orthorhombic ditungsten carbide, (0 0 1) face, 10.4-Å-thick slab by DFT (PBEsol) -> work function 4.0 eV [measured: W2C (phase not stated): work function = 4.58 eV (Richardson value, A = 190 A/cm2K2, thermionic emission)]
SnFe₃, (0001)-oriented slab, with a thickness of about 8 Å by DFT (PBEsol) -> work function 4.6 eV